DFT results

Li3Ag (Pmmn); r2SCAN, from the Fermi surface; direction-averaged plasma frequency 5.91 eV
cubic Hf3MgN4 (Pm-3m); r2SCAN meta-GGA; G-modulus 191 GPa; Young's modulus 461 GPa
orthorhombic Bi2Tl3K3 (Cmcm); r2SCAN meta-GGA; G-modulus 6 GPa; Young's modulus 17 GPa
trigonal Nb6KSe8 (P-3); r2SCAN meta-GGA; bulk modulus 84 GPa
monoclinic InZnAgTe3 (Cc), (13-3) facet; r2SCAN+rVV10; surface energy 0.40 J/m²
orthorhombic CuSbSe (Pmn21); r2SCAN meta-GGA; volumetric mass density 6.84 g/cm³; energy above the convex hull of competing phases 62 meV per atom; E_coh per atom 3.09 eV/atom; total DOS at the Fermi energy 0.34 per eV per atom
rhombohedral MoY6O12 (R-3); r2SCAN+rVV10; average volume per atom 13.4 A^3/atom
hexagonal RuHfGe (P-62m), (21-31) facet; r2SCAN meta-GGA; surface energy 2.15 J/m²
orthorhombic Pt2YGe (Pnma); r2SCAN meta-GGA; net magnetization 0.00 μ_B/atom
antiperovskite Ca3BiN (Pm-3m); HSE06 hybrid DFT; lattice thermal conductivity along the a axis at 300 K from the Boltzmann transport equation with HSE06 5.24 W/m-K; lattice thermal conductivity along the b axis at 300 K from the Boltzmann transport equation with HSE06 5.24 W/m-K; component of the lattice thermal conductivity tensor along c at 300 K (DFT-HSE06, BTE) 5.24 W/m-K; Λ50 at 300 K (phonon BTE, HSE06) 11.2 nm; directionally averaged lattice thermal conductivity κL of the isotopically pure crystal at 300 K from the HSE06 phonon BTE 5.30 W/m-K; four-phonon scattering fraction for heat-carrying phonons at 300 K (BTE, HSE06) 7.3 %
tetragonal MgSr2Ge2O7 (P-421m); r2SCAN meta-GGA; electronic contribution to the dielectric constant from r2SCAN 2.91
monoclinic CsAsOF4 (P21/c); r2SCAN+rVV10; G-modulus 11 GPa; Young's modulus 29 GPa
tetragonal CaP2 (I4122); HSE06 hybrid DFT; calculated electronic band gap 0.98 eV
rhombohedral Au2Sr2Ba (R-3), (10-11) facet; r2SCAN meta-GGA; surface energy 0.44 J/m²
tetragonal ZrRb4Te4 (P42/nmc); Boltzmann equation in the hybrid HSE06; proportion of lattice thermal conductivity due to interband phonon tunnelling at 300 K (Boltzmann transport, HSE06) 29.53 %; highest-to-lowest directional ratio of lattice thermal conductivity κl at 300 K obtained by solving the BTE with HSE06 1.18; HSE06 Boltzmann-transport lattice thermal conductivity κl along the poorest-conducting direction at 300 K 0.30 W/m-K; HSE06 mean relative line width of the phonon modes at 300 K from the Peierls-Boltzmann equation 6.57 %; Tr(κph)/3 at 300 K at the HSE06 level 0.335 W/m-K
cubic Y3Sb5O12 (I-43m); MPB, on r2SCAN with the gap of HSE06; minimum center-to-center spacing of two waveguides at a wavelength of 450 nm 659 nm